Computed values

Formula; Space group; Theory; Result
C11H18BNO5; P21; r2SCAN+rVV10; "mean Bader basin volume (C) 9.7 Å³; mean Bader basin volume (H) 5.1 Å³; mean Bader basin volume (B) 2.1 Å³; mean Bader basin volume (O) 17.9 Å³; mean Bader basin volume (N) 9.9 Å³"
FeRuIrAl; F-43m; r2SCAN meta-GGA; "mean Bader basin volume (Fe) 9.5 Å³; mean Bader basin volume (Ru) 17.7 Å³; mean Bader basin volume (Ir) 21.4 Å³; mean Bader basin volume (Al) 4.6 Å³"
HfZrAg3; P4/nmm; r2SCAN meta-GGA; "mean Bader basin volume (Hf) 18.3 Å³; mean Bader basin volume (Zr) 15.4 Å³; mean Bader basin volume (Ag) 20.4 Å³"
EuNiGe3; I4mm; r2SCAN meta-GGA; "mean Bader basin volume (Eu) 18.9 Å³; mean Bader basin volume (Ni) 14.7 Å³; mean Bader basin volume (Ge) 19.4 Å³"
Cu2InGaO4; P-3m1; r2SCAN meta-GGA; "mean Bader basin volume (Cu) 15.7 Å³; mean Bader basin volume (In) 10.9 Å³; mean Bader basin volume (Ga) 7.7 Å³; mean Bader basin volume (O) 12.0 Å³"
NbZn; P4/mmm; r2SCAN meta-GGA; "mean Bader basin volume (Nb) 16.1 Å³; mean Bader basin volume (Zn) 15.6 Å³"
SrAg2Zn2; I4/mmm; r2SCAN meta-GGA; "mean Bader basin volume (Sr) 19.9 Å³; mean Bader basin volume (Ag) 24.5 Å³; mean Bader basin volume (Zn) 19.6 Å³"
Rb2PbCdF6; Fm-3m; r2SCAN meta-GGA; "mean Bader basin volume (Rb) 28.3 Å³; mean Bader basin volume (Pb) 20.5 Å³; mean Bader basin volume (Cd) 13.9 Å³; mean Bader basin volume (F) 17.3 Å³"
Cs2Li2HfPo4; C222; r2SCAN+rVV10; "mean Bader basin volume (Cs) 41.4 Å³; mean Bader basin volume (Li) 4.2 Å³; mean Bader basin volume (Hf) 19.0 Å³; mean Bader basin volume (Po) 60.6 Å³"
K4CaCl6; R-3c; r2SCAN+rVV10; "mean Bader basin volume (K) 21.3 Å³; mean Bader basin volume (Ca) 12.5 Å³; mean Bader basin volume (Cl) 35.1 Å³"
MnPd4In3; P4/mmm; r2SCAN meta-GGA; "mean Bader basin volume (Mn) 12.1 Å³; mean Bader basin volume (Pd) 18.6 Å³; mean Bader basin volume (In) 16.1 Å³"
SrO2 (strontium peroxide); C2/c; r2SCAN meta-GGA; "mean Bader basin volume (Sr) 16.4 Å³; mean Bader basin volume (O) 13.8 Å³"
BaAl3Si; I4mm; r2SCAN meta-GGA; "mean Bader basin volume (Ba) 25.9 Å³; mean Bader basin volume (Al) 17.9 Å³; mean Bader basin volume (Si) 32.9 Å³"
PbAlBrCl4; C2/m; r2SCAN+rVV10; "mean Bader basin volume (Pb) 25.3 Å³; mean Bader basin volume (Al) 4.6 Å³; mean Bader basin volume (Br) 40.7 Å³; mean Bader basin volume (Cl) 35.6 Å³"
Zr4Co2In5; P2/m; r2SCAN meta-GGA; "mean Bader basin volume (Zr) 15.9 Å³; mean Bader basin volume (Co) 17.1 Å³; mean Bader basin volume (In) 25.1 Å³"
C21H19N3O4; P1; r2SCAN+rVV10; "mean Bader basin volume (C) 9.6 Å³; mean Bader basin volume (H) 5.9 Å³; mean Bader basin volume (O) 16.1 Å³; mean Bader basin volume (N) 14.5 Å³"
CaTiIr2Ge; I-4m2; r2SCAN meta-GGA; "mean Bader basin volume (Ca) 13.0 Å³; mean Bader basin volume (Ti) 10.3 Å³; mean Bader basin volume (Ir) 26.3 Å³; mean Bader basin volume (Ge) 16.4 Å³"
Na2ZrGe2O7; P-1; r2SCAN meta-GGA; "mean Bader basin volume (Na) 8.9 Å³; mean Bader basin volume (Zr) 10.1 Å³; mean Bader basin volume (Ge) 8.0 Å³; mean Bader basin volume (O) 16.6 Å³"
La3Ni2Ge7; Cmmm; r2SCAN meta-GGA; "mean Bader basin volume (La) 21.3 Å³; mean Bader basin volume (Ni) 14.4 Å³; mean Bader basin volume (Ge) 21.2 Å³"
Ce2TiWN6; P21/c; r2SCAN meta-GGA; "mean Bader basin volume (Ce) 15.7 Å³; mean Bader basin volume (Ti) 7.2 Å³; mean Bader basin volume (W) 9.3 Å³; mean Bader basin volume (N) 12.1 Å³"
Rb6Au2S; Pnnm; r2SCAN meta-GGA; "mean Bader basin volume (Rb) 51.0 Å³; mean Bader basin volume (Au) 66.3 Å³; mean Bader basin volume (S) 51.9 Å³"
In2CrF4; P2/m; r2SCAN+U+rVV10; "mean Bader basin volume (In) 23.8 Å³; mean Bader basin volume (Cr) 10.2 Å³; mean Bader basin volume (F) 14.1 Å³"
Th2U2N7; Fd-3m; r2SCAN meta-GGA; "mean Bader basin volume (Th) 18.3 Å³; mean Bader basin volume (U) 15.0 Å³; mean Bader basin volume (N) 13.9 Å³"
Sc3MgHf; P21/m; r2SCAN meta-GGA; "mean Bader basin volume (Sc) 20.0 Å³; mean Bader basin volume (Mg) 13.7 Å³; mean Bader basin volume (Hf) 44.8 Å³"
La12SnGe4S28; P1; r2SCAN meta-GGA; "mean Bader basin volume (La) 20.9 Å³; mean Bader basin volume (Sn) 14.6 Å³; mean Bader basin volume (Ge) 12.1 Å³; mean Bader basin volume (S) 28.0 Å³"
Rh2Ir2Pt; P-3m1; r2SCAN meta-GGA; "mean Bader basin volume (Rh) 13.5 Å³; mean Bader basin volume (Ir) 14.4 Å³; mean Bader basin volume (Pt) 15.4 Å³"
Y2RuRh; P4/mmm; r2SCAN meta-GGA; "mean Bader basin volume (Y) 14.4 Å³; mean Bader basin volume (Ru) 25.1 Å³; mean Bader basin volume (Rh) 24.8 Å³"
HfVO4; P2/c; r2SCAN+U; "mean Bader basin volume (Hf) 9.6 Å³; mean Bader basin volume (V) 7.1 Å³; mean Bader basin volume (O) 11.2 Å³"
Sr2NbMoO6; C2/m; r2SCAN+U; "mean Bader basin volume (Sr) 16.1 Å³; mean Bader basin volume (Nb) 8.8 Å³; mean Bader basin volume (Mo) 11.7 Å³; mean Bader basin volume (O) 13.1 Å³"
YBi3S6; P21/m; r2SCAN+rVV10; "mean Bader basin volume (Y) 14.7 Å³; mean Bader basin volume (Bi) 22.8 Å³; mean Bader basin volume (S) 27.9 Å³"
HfTi3Mn4; P4/mmm; r2SCAN meta-GGA; "mean Bader basin volume (Hf) 16.3 Å³; mean Bader basin volume (Ti) 11.7 Å³; mean Bader basin volume (Mn) 18.3 Å³"
Ba3MgTiWO9; P63mc; r2SCAN meta-GGA; "mean Bader basin volume (Ba) 22.0 Å³; mean Bader basin volume (Mg) 4.7 Å³; mean Bader basin volume (Ti) 6.9 Å³; mean Bader basin volume (W) 8.4 Å³; mean Bader basin volume (O) 13.4 Å³"